Simulation summary

DD-RSH-CAM run on diamond cubic Si, rhenium at a substitutional site (ReSi) (remark: spin-orbit coupling matters here, and is left out; less sure for a partly filled d or f shell; a charge may not be stable) finished: transition level above valence band (+1/0) = 0.09 eV, transition level below conduction band (+1/0) = 0.99 eV; vs observed: Si (Fd-3m): defect level below the conduction band = 0.35 eV (single crystal, for Re, donor, DLTS)
ωB97M-V//ωB97X-D3(BJ) run on gas-phase reaction SiCl(CH3)3 + SiH(NH2)3 → SiH(CH3)3 + SiCl(NH2)3, second reactant: a molecular model of a hydride on nitride; surface modeled: silicon nitride finished: Eckart tunneling factor at the highest transition state (100 °C) = 1, Eckart tunneling factor at the highest transition state (200 °C) = 1, Eckart tunneling factor at the highest transition state (300 °C) = 1, Eckart tunneling factor at the highest transition state (400 °C) = 1
DFT-HSE06 run on InGaZnO4 (P2/m), phosphorus-on-oxygen substitution (PO), Ga and Zn ordered in rows, charge 0, spin 1/2, on the O site with 2 Ga and 2 Zn at a mean 2.03 Å, about Cs symmetry, nucleus: O with 1 Zn at 1.97 Å and 3 In at 2.15 to 2.17 Å, 3.03 Å from the atom with the most spin (remark: this charge is never the stable one) finished: isotropic ¹⁷O hyperfine coupling a = -29.3 MHz, axial ¹⁷O hyperfine coupling b (A∥ = a + 2b) = -6.99 MHz, quadrupole coupling eQVzz/h of ¹⁷O = 1.22 MHz, field-gradient asymmetry η = 0.82, net spin on the atom (in its Voronoi cell) = 0.047 electrons, net s spin on the atom (in its PAW sphere) = 0.004 electrons
r²SCAN+rVV10 run on wurtzite Zn0.67Mg0.33O with uncompensated vacancies on 4.17% of the O sites, stress-free, one quasi-random Zn32Mg16O46 cell (remark: this method missed its lab check) finished: optical permittivity perpendicular to c = 3.85, optical permittivity along c = 3.96
DD-PBE0 on HSE06 geometries run on rutile TiO2 (P42/mnm), gallium-on-titanium substitution (GaTi), charge +1, spin 1, about Cs symmetry, nucleus: Ga with 6 O at 1.93 to 2.02 Å, part of the defect, 2.02 Å from the atom with the most spin (remark: the isotropic part lacks core polarization) finished: isotropic ⁶⁹Ga hyperfine coupling a = -57.9 MHz, axial ⁶⁹Ga hyperfine coupling b (A∥ = a + 2b) = -0.27 MHz
PBEsol ΔSCF on r²SCAN+rVV10 geometries run on bare β-Si3N4 (0001) surface, Br atom (bonded to Si of the surface) of reacted HBr (split into Br (on Si) and H (on N)), adsorption density 0.67 nm⁻² (remark: not checked against measurements; the surface is metastable, as it has a lower form; other products may be lower) finished: core-level Br 3d5/2 binding-energy shift (relative to Br bonded to H in gaseous HBr) = -2.31 eV
ωB97M-V//ωB97X-D3(BJ) run on gas-phase dissociation IrCp(CO)(OH2)⁻ (in loosely held pieces) → IrCp(OH2)⁻ (as loosely held pieces) + CO (remark: not checked against measurements) finished: dissociation energy at 0 K = 3.27 eV
r²SCAN+rVV10//PBE0-D3(BJ) run on the gas-phase reaction Ru2Cl4(CO)6 → Ru2Cl4(CO)5 + CO (remark: the same calculation in ωB97M-V missed its lab check) finished: reaction enthalpy at 298 K = 65.3 kJ/mol
PBEsol ΔSCF on r²SCAN+rVV10 geometries run on pristine NiAl(110), surface Al atom (bonded to 6 Ni and 2 Al, and to N of the adsorbate; 0.2 Å above the adsorbate-free surface's top heavy atom) beside intact adsorbed tBuNH2, adsorption density 1.08 nm⁻² (remark: its lab check passed, but had no case like this; its calibration, in a metal, may not carry over) finished: core-level Al 2p3/2 binding energy (from the Fermi level, calibrated to one measured line) = 72.82 eV
r²SCAN+rVV10 run on one molybdenum atom on an unsupported, defect-free monolayer of 1T-PtS2, adsorbed state, relaxed (remark: this method missed its lab check) finished: distance from the sheet's mid-plane = 2.52 Å
rev-vdW-DF2 run on reaction of adsorbed Al(CH3)3 with adsorbed Ti(CH3)Cl3 to give adsorbed Al(CH3)3Cl and adsorbed Ti(CH3)Cl2 on Al-terminated γ-TiAl(110) (remark: this method puts whole depositions too far uphill) finished: reaction energy (each species adsorbed separately) = 0.70 eV
DFT-r2SCAN run on Pt solute at the (10-12)[1-210] symmetrical tilt grain boundary in hcp Ru, solute concentration at the boundary of 1 atom/0.69 nm² (remark: only its sign was checked against measurements) finished: Rice-Wang change in the work of separation per solute atom (negative if embrittling) (solute at its most stable site on either fracture surface) = -0.62 eV, change in the work of separation per area (solute at its most stable site on either fracture surface) = -0.15 J/m²
HSE06 on r²SCAN+rVV10 geometries run on wurtzite AlN containing 16.7 at.% lutetium relative to total cations, (0001) thin film, -1% epitaxial strain, one Al40Lu8N48 SQS supercell, lowest unconstrained path found for ferroelectric switching of 48 f.u. finished: calculated band gap (at the transition state) = 4.32 eV
r²SCAN+rVV10 run on unmodified (10-10) surface of B4-type (wurtzite) ZnO, reaction ZnCl2(NH3)* + 2 H* (on O) → Zn vacancy holding 2 H + ZnCl2(NH3)(g) at a top Zn atom (originally bonded to 3 O), cell area 1.34 nm² (remark: not checked against measurements; a state may be metastable) finished: desorption energy of the etch product = 3.30 eV
PBEsol + Boltzmann transport run on body-centred cubic tungsten (100) substrate with a thin melt-quenched WO3 coating, surface cell of 161 Å², layer of 45 atoms/nm², ensemble average over 2 samples (remark: the same calculation in r2SCAN missed its lab check; a learned potential made the layer; the bare face reconstructs in this cell; a lower electronic state was found but not used) finished: diffuseness 1 - p of electron scattering (share of drift momentum lost, 0 if specular) = 0.792, added resistivity times thickness per surface of a thick film = 13.70 μΩ cm nm
r²SCAN+rVV10 run on Hf0.5Zr0.5O2 (polar orthorhombic Pca2₁) doped with Sr on 3.12% of the cation sublattice and charge-balanced by vacancies on 1.56% of O sites, zero stress, one Zr16Hf15SrO63 SQS supercell, coherent switching path through the t-phase finished: mean travel of the anions relative to the cations = 0.528 Å, effective charge of an anion over its travel = -1.96 e
transition-state theory on ωB97M-V//r²SCAN+rVV10 run on fluorine-functionalized amorphous HfO2 at a coverage of 6.7 F/nm², full inhibitor layer of aniline (bound by aniline → aniline*), 1.19 nm² slab cell, inhibitor loading 3.3 molecules/nm² (remark: r2SCAN+rVV10 missed its lab check on layers' densities and losses; one patch of a glass that a learned potential made; the slab has a lower form) finished: log10 of the rate constant of molecular desorption in s⁻¹ (150 °C) = 5.6, log10 of the rate constant of molecular desorption in s⁻¹ (250 °C) = 7.9, log10 of the rate constant of molecular desorption in s⁻¹ (350 °C) = 9.4, log10 of the rate constant of molecular desorption in s⁻¹ (450 °C) = 10.5
DFT-r2SCAN run on SiGe:Al (F-43m, N_Al = 7.3×10²⁰ cm⁻³, 3.12% of Ge sites), chemically ordered alloy, periodic neutral impurities, r2SCAN lattice of the undoped host, spin-orbit coupling neglected (remark: not checked against measurements) finished: Fermi level below the valence band edge (undoped host with as many holes in rigid bands) = 0.296 eV, density of states at the Fermi level (undoped host with as many holes in rigid bands) = 4e+21 per eV per cm³
transition-state theory on r²SCAN+rVV10 run on hydroxylated monoclinic ZrO2(-111) with 4.5 bridging OH nm⁻², reaction [C2H5O]* + Hf(NMe2)4 → NMe2* + [C2H5O]Hf(NMe2)3 (Hf(NMe2)4 = tetrakis(dimethylamido)hafnium) at a full inhibitor layer of ethanol (bound by EtOH + OH* → C2H5O* + H2O; 4.5 per nm²), supercell area 1.33 nm², p_gas = 10 Pa (remark: not checked against measurements; from a constrained structure, not a true saddle; other bonds change too; with estimated vibrations) finished: log10 of the net rate per site in s⁻¹, ignoring competing reactions (150 °C) = -16.9, log10 of the net rate per site in s⁻¹, ignoring competing reactions (250 °C) = -15.2, log10 of the net rate per site in s⁻¹, ignoring competing reactions (350 °C) = -14.1
r²SCAN-D4//ωB97X-D3(BJ) run on the gas-phase ligand exchange Pt(acac)2 + BH3 → PtH(acac) + BH2OC(CH3)(CHC(CH3)(O)), acac: acetylacetonate (remark: not checked against measurements) finished: activation enthalpy at 298 K (from separated reactants, singlet path) = 22.8 kJ/mol
DFT-r2SCAN run on GaSb (F-43m), C solute atom at an Sb lattice site, coherent TB on (111),, rotation twin, q = -1 (remark: not checked against measurements) finished: segregation energy (on the site nearest the fault plane, negative if bound, from the side of the polar fault on which the guest's energy is lower) = 0.064 eV, segregation energy (on the lowest site near the fault, negative if bound, from the side of the polar fault on which the guest's energy is lower) = 0.006 eV
DD-PBE0 run on (N2)_i in amorphous In–Ga–Zn–O (In:Ga:Zn = 1:2:1), void-adjacent site where it sits as molecular N2 in charge state 0, neither N bonded to a metal, EF at the CBM, relative to N2 gas (remark: a learned potential made the glass; not checked against measurements; without dispersion; one site in one model; includes a lasting rearrangement of the glass) finished: formation energy (charge 0) = 1.33 eV
ωB97M-V//ωB97X-D3(BJ) run on gas-phase elimination of atomic fluorine from CF3CHFCF3⁺ yielding CF3CHFCF2⁺, parent molecule: 1,1,1,2,3,3,3-heptafluoropropane (remark: not checked against measurements) finished: dissociation energy at 0 K = 1.68 eV
rev-vdW-DF2//r²SCAN+rVV10 run on amorphous SiO2 film surface with an areal OH density of 4.1/nm², tricarbonyl(cycloheptatriene)molybdenum adsorbed on a full inhibitor layer of acetic acid (bound by AcOH + OH* → C2H3O2* + H2O; 3.4 per nm²), supercell area of 1.45 nm² (remark: not checked against measurements; one patch of a glass that a learned potential made; the slab has a lower form) finished: molecular adsorption energy (negative if bound) = -0.64 eV